DFT results

MoBr<sub>4</sub>(g) + 2 CH<sub>3</sub>OH(g) → Mo(s) + 2 HCHO(g) + 4 HBr(g) by RPBE//rev-vdW-DF2 (remark: this method missed its lab check, putting depositions too far uphill) → electronic reaction energy 3.21 eV, reaction free energy with each gas at 1 bar (200 °C) 0.84 eV, reaction free energy with each gas at 1 bar (300 °C) 0.47 eV, reaction free energy with each gas at 1 bar (400 °C) 0.10 eV